Calculated properties

cubic MnCaF6 (Fm-3m, no. 225) by SevenNet-0 (machine-learned potential) => Voigt–Reuss–Hill shear modulus 19.74 GPa, aggregate Young's modulus Y (VRH) 53.12 GPa, c11 128.9 GPa, c12 21.37 GPa, c44 8.53 GPa, Poisson's ratio (Hill) 0.345
Al3B4N6As (R3m), +1.6% biaxial strain in the (0001) plane, other dimensions held by r2SCAN meta-GGA => average nearest-neighbour interatomic distance 1.668 Å, shortest As–X distance (X in the first shell) 1.954 Å
rhombohedral Ni2Pd3CoFe2 (R3m, no. 160) by EAM (force field) => volume per atom 12.8 Å3/atom
triclinic SnTiMg4O8 (P-1, no. 2), -1% biaxial strain in the (001) plane by DFT-LDA => calculated lowest direct band-gap energy E_dir 2.541 eV
AgZnAsO4 (I-4) by r2SCAN meta-GGA => calculated electronic band gap 1.39 eV
TaAs2 (C2/m), +1.5% uniaxial strain along [010] by GGA-PBEsol => volume per atom 17.9 Å3/atom
hexagonal ZnSc6S2 (P-62m, no. 189), P-62m order with 67% unlike pairs by GGA-PBEsol => calculated electronic band gap 0.00 eV
trigonal Zn2Mg4S3Te3 (P3m1, no. 156) by GGA-PBEsol => lowest q = 0 optical phonon frequency ν_opt (minus sign if imaginary) 22.33 cm⁻¹
Sr2MnO3 (C2/c), +2% biaxial strain in the (001) plane by r2SCAN meta-GGA (remark: not the ground state; doubtful) => harmonic mean of the directional hole effective masses 4.127 m_e
trigonal Zn2BaAs2 (P-3m1, no. 164), +2% biaxial strain in the (0001) plane, other dimensions held by DFT-LDA (remark: doubtful: the gap is so narrow that the bands may be crossed or inverted) => calculated lowest direct band-gap energy E_dir 0.225 eV
triclinic Mo3VB4 (P-1, no. 2) by DFT-LDA (remark: doubtful: it includes the strain energy of another functional's geometry) => E_form -0.65 eV atom⁻¹
tetragonal GeSb2S4 (I-4m2, no. 119) by optB88-vdW (remark: doubtful: it includes the strain energy of another functional's geometry) => E_form -0.24 eV atom⁻¹